DFT results

compound, space group, system, functional, remark, result
PbSb2Te4, R-3m, -, HSE, -, calculated energy band gap 0.61 eV
titanium tin oxide (Ti9SnO20), No. 12, W substitutional on Ti, the study of a defect in HSE06 (with r2SCAN's lattice and size correction), -, "donor level below the CBM (HSE06) 0.42 eV; distance of the deepest charge transition level from the closer band edge, calculated with HSE06 0.74 eV"
neodymium iron scandium oxide (Nd3Fe3Sc2O12), No. 230, (110) surface, r2SCAN+U, perhaps lowered by a distortion, surface energy σ 2.00 J/m^2
Ca15Cu16VO32, Fmm2, -, r2SCAN+U, -, volume per atom 11.7 Å^3/atom